Formula; Symmetry; Case; Theory; Remark; Result
monoclinic HfO2; P21/c; C on O's site next to Sc on Hf's site, charge +3, on the O site with 3 Hf at 2.04 to 2.14 Å; r2SCAN meta-GGA; such values missed their lab check; "ΔE_B(O 1s) w.r.t. perfect bulk (initial-state approx., 1 atom, 1.5 Å from defect center) 2.94 eV; ΔE_B(O 1s) w.r.t. perfect bulk (initial-state approx., 1 atom, 1.6 Å from defect center) 3.09 eV; ΔE_B(O 1s) w.r.t. perfect bulk (initial-state approx., 1 atom, 2.3 Å from defect center) 0.89 eV; ΔE_B(O 1s) w.r.t. perfect bulk (initial-state approx., 1 atom, 2.7 Å from defect center) 0.61 eV; initial-state O 1s ΔBE referenced to the defect-free host (1 atom, distance to defect center 3.0 Å, algebraic minimum over 2 nonequivalent sites at that distance) 0.55 eV; initial-state chemical shift of the oxygen 1s binding energy, referenced to the perfect lattice, for the atom with the higher value of 2 distinct kinds lying 3.0 Å from the centre of the defect 1.08 eV"
one hydrogen atom on suspended defect-free monolayer 1H-MoS2; -; position: landing site; HSE06-D3(BJ) on r2SCAN+rVV10 geometries; -; "M_tot (spin) 1 Bohr magnetons; computed zone-center energy gap in a periodic sheet of 81 atoms 1.48 eV"
the aqueous cleavage of the Si-Si bond of Si(SiH3)2F-SiH3 (a cluster model of silicon) by water (helped by NH3); -; 3 further explicit waters, etchant at 1 mol/L, associative path; LC-ωPBE-D3(BJ)/SMD//B3LYP-D4; "this method missed its lab check; the change with temperature is unreliable"; per-bond log10 TST rate (rate in s⁻¹) for 1 M etchant at T = 80 °C 2.6
amorphous In-Ga-Zn oxide (In:Ga:Zn = 5:1:3); -; Zn atom (bonded to 4 O at 1.93 to 2.02 Å), defect-free, quenched sample 5; r2SCAN meta-GGA; "such values missed their lab check; a learned potential made the glass; the sign means little, as η is near 1"; "C_Q(⁶⁷Zn) -22.3 MHz; electric-field-gradient (EFG) asymmetry η 0.96"
amorphous indium zinc oxide with an atomic In:Zn ratio of 2:1; -; "In atom (with a share of the trapped electrons; neighbours O at 2.09, 2.15, 2.21 and 2.34 Å; nearest metal Zn at 2.93 Å; 2.01 Å from the defect) at an O vacancy (charge 0; the missing O was bonded to 4 In; nearest metals In at 2.0 Å, In at 2.0 Å, In at 2.5 Å, In at 2.6 Å and In at 3.3 Å)"; r2SCAN meta-GGA; "such values missed their lab check, which had only other elements; a learned potential made the glass; it may ionize in a larger cell; includes a lasting rearrangement of the glass"; "¹¹⁵In NQCC (C_Q) 109 MHz; electric-field-gradient (EFG) asymmetry η 0.51"
surface reaction Al(CH3)2Cl(ads) + RuCl2(CO)3(ads) → Al(CH3)2Cl2(ads) + RuCl(CO)3(ads) on Al/Ru-terminated RuAl(110); -; -; harmonic transition-state theory on RPBE//rev-vdW-DF2; "a bond is so stretched that an adsorbate may be little more than its pieces; only an estimate, as no saddle converged; further bonds break past the saddle"; log10 k_b (s⁻¹ per site, unit coverages) at 300 °C 9.8
SiO2 on Si0.5Ge0.5(001) strained to Si; -; "O atom (bonded to 2 Si at 1.62 to 1.64 Å with an angle of 138°; 2.5 Å from the defect's centre; 0.8 Å into the Si0.5Ge0.5 from the interface) at interstitial H (charge -1; 1.0 Å into the amorphous SiO2 from the interface) in a stack"; r2SCAN ΔSCF on HSE06 geometries; "atoms' shifts narrowly missed their lab check; one small model of the interface; the alloy is an ordered stand-in; includes a wider rearrangement of the stack; atoms move off their sites"; E_B(O 1s, with defect) − E_B(O 1s, same atom without defect) -0.31 eV
zinc blende GaSb; F-43m; Ni on the Ga site (NiGa), total magnetization (μB): 2 for q = -1, 1 for q = -2; r2SCAN + one-dimensional multiphonon theory with HSE06 coupling; "one charge would lose its carrier to a band; from an extrapolated curve; other routes probably dominate; such values missed their lab check badly, and real capture can be far faster"; hole capture cross-section σ_p at 300 K via direct multiphonon emission, defect charge q = -2 before capture 7.5e-22 cm²
perovskite BaTiO3 with 1 Ba replaced by Cd in a supercell of 8 formula units; -; stress-free, space group Amm2; DFT (PBEsol); "not checked against measurements; functionals give different space groups"; computed E_gap 2.19 eV
Si3N4 on the polar planes of Al0.25Ga0.75N; -; "N atom (bonded to 1 N at 1.53 Å and 2 Si at 1.81 to 1.86 Å; 0.0 Å from the defect's centre; 3.4 Å into the amorphous Si3N4 from the interface at the N face (000-1) of Al0.25Ga0.75N) at an N dangling bond (backed by two Si) (charge +1; 3.4 Å into the amorphous Si3N4 from the interface at the N face (000-1) of Al0.25Ga0.75N) in a stack"; r2SCAN ΔSCF on HSE06 geometries; "atoms' shifts narrowly missed their lab check; one small model of the interface; the defect has rebonded away from its first site"; E_B(N 1s, with defect) − E_B(N 1s, same atom without defect) 1.51 eV
amorphous indium zinc oxide with an atomic In:Zn ratio of 1:3; -; "Zn atom (bonded to 4 O; 2.92 Å from the defect) at an O vacancy with one H 2.1 Å away (charge -1; as H on metal; the missing O was bonded to 2 In and 2 Zn; the metals nearest to the vacant site are Zn at 1.7 Å, In at 2.0 Å, Zn at 2.3 Å, In at 2.6 Å and Zn at 2.6 Å)"; r2SCAN meta-GGA; "such values missed their lab check; a learned potential made the glass; it may ionize in a larger cell; metals trap two of the electrons, and in HSE06 such forms are almost never as stable as charge +1"; "C_Q(⁶⁷Zn) -14.2 MHz; electric-field-gradient (EFG) asymmetry η 0.81"
polar orthorhombic ZrO2 (space group 29) with cation-site Ca at 6.25% and compensating O vacancies on 3.12% of the O sublattice; -; -2% biaxial strain relative to the polar phase's (001) plane, lowest-energy orientation for this phase, one Zr30Ca2O62 SQS cell; DFT (PBEsol); not checked against measurements; "shortest pseudocubic lattice parameter 4.977 Å; intermediate pseudocubic lattice constant 5.102 Å; length of the longest pseudocubic cell edge 5.275 Å"
corundum (Al2O3); -; complex of Zn on the Al site and Ga on the Al site (ZnAl–GaAl), charge +1, spin 1, about C1 symmetry, nucleus: Zn with 6 O at 1.92 to 2.23 Å, part of the defect, 2.23 Å from the atom with the most spin; HSE06 hybrid DFT; "HSE06, which gave the structure, may spread the hole too far; the isotropic part lacks core polarization"; "⁶⁷Zn HFC tensor eigenvalue of least magnitude -51.8 MHz; principal component of A(⁶⁷Zn) with the second-largest absolute value -52.9 MHz; zinc-67 hyperfine interaction along the principal axis of strongest coupling -67.8 MHz"
reaction Zn(C2H5)2* → Zn(C2H5)* + C2H5* on Ir(111) precovered with 1.9 hfac per nm²; -; 1.61 nm² cell, hfac: hexafluoroacetylacetonate; optB88-vdW//rev-vdW-DF2; "the same calculation in rev-vdW-DF2 missed its lab check on clean surfaces' barriers; the clean surface's cell may differ in width; further bonds break past the saddle; the top lies below the separated reactants or products"; coverage-induced shift of the transition-state energy from its clean-surface value, both relative to the gas phase -0.10 eV
the reaction Ru(cyclo[CH2CHCHCHCHCH])* → Ru* + cyclo[CH2CHCHCHCHCH]* on Ru(0001) precovered with 3.9 CO per nm²; -; 1.02 nm² cell; rev-vdW-DF2; this method puts whole depositions too far uphill; ΔE_rxn (species adsorbed separately) -0.46 eV
WC; P-6m2; vacancy-assisted Zn migration, substitutional on the W site, paired with V_W; r2SCAN meta-GGA; not checked against measurements; solute–vacancy binding energy (positive = attractive) 0.62 eV